Simulation summary

Formula  Space group  Method  Direction-averaged hole mass mh (harmonic mean) [m0]
PbSnZn2Te4  P3m1  r2SCAN+D3(BJ)  0.416